DFT results

When NiAu$_2$ (Cmcm, no. 63) is calculated with SCAN, the V/N is 14.8 A^3/atom. When Cs$_2$HfBr$_5$I (I4mm, no. 107) (+2% (110) biaxial strain) is calculated with MACE-MPA-0+D3(BJ) (machine-learned potential), the energy difference ΔE with respect to the unstrained lattice is 2.072 meV per atom and the half-trace of the in-plane stress tensor (compression negative) is 0.395 GPa. We ran MACE-MPA-0 (machine-learned potential) on CaSnTeO$_6$ (P312, no. 149) and found that its bulk elastic modulus is 96 GPa. When GeClF$_3$ (Cmc2$_1$, no. 36) (P = 3 GPa) is calculated with HSE06+D3, the a-axis lattice constant is 6.982 Å, the lattice constant b is 9.963 Å, the lattice parameter c is 4.657 Å, the mass density is 3.384 g/cc and the mean NN distance is 1.768 Å. We ran PBEsol+DMFT on RuPt4Zn (P4/mmm) and found that its maximum long-time d-shell magnetic moment in the paramagnetic phase is 0.243 Bohr magnetons, its maximum short-time (τ = 0) d-shell moment is 1.591 Bohr magnetons and its mass enhancement factor is 1.104. We ran PET-OMat-S (machine-learned potential) on MgRhSi$_2$ (P2$_1$/m, no. 11) (remark: without LO-TO splitting) and found that its highest phonon wavenumber at q = 0 (without LO–TO splitting) is 463 1/cm. We ran r²SCAN on Cd2ZnS2Te (P3m1) (+0.75% uniaxial strain along [1-100]) (remark: doubtful: the gap is so narrow that the bands may be crossed or inverted) and found that its computed smallest valence-to-conduction band gap at the same k-point is 0.062 eV. When Bi$_2$S$_2$Se (Immm, no. 71) is calculated with LDA (remark: doubtful), the directional harmonic mean hole mass ⟨1/m$_h$*⟩⁻¹ is 0.213 m₀.